| Crystal | Space group | Case | Method | Energy difference ΔE with respect to the unstrained lattice [meV per atom] | Mean in-plane stress (negative in compression) [GPa] |
|---|---|---|---|---|---|
| KTi₂CP | P4mm | -2.25% biaxial strain in the (110) plane | r2SCAN | 8.748 | -2.925 |